{"formula": "B11 TiAu", "sg": "P4/nmm", "xc": "DFT-HSE06", "near-Fermi-level density of states (DOS, window half-width ≈ 0.2 eV) [states/eV per atom]": 0.386, "average vF [10⁵ m/s]": 5.358}